First-principles data

We ran harmonic transition-state theory on optB88-vdW//rev-vdW-DF2 on the reaction dmap* → CH3N(CH3)CH2C(CH3)O* + H* on Al/Cu-terminated θ-CuAl2(101) (dmap: 1-dimethylamino-2-propoxide) (remark: the same calculation in rev-vdW-DF2 missed its lab check on barriers; the barrier may be too low, as DFT didn't follow the whole path) and found that its log10 of the forward rate constant in s⁻¹ (200 °C) is -3.2, its log10 of the forward rate constant in s⁻¹ (300 °C) is -0.3, its log10 of the forward rate constant in s⁻¹ (400 °C) is 1.7 and its log10 of the backward rate constant in s⁻¹ (300 °C, per site at unit coverages) is 5.7.
When Sn on C's site next to interstitial H in C [Fd-3m] (charge +1, nearly C3v symmetry, local vibrational mode: the highest of 2, mainly a stretch of C-H) is calculated with DFT (r2SCAN), the harmonic wavenumber is 3325 cm-1, the harmonic wavenumber (D in place of the defect's H) is 2438 cm-1 and the harmonic wavenumber (¹³C in place of ¹²C at a C 1.03 Å from the defect's H) is 3316 cm-1.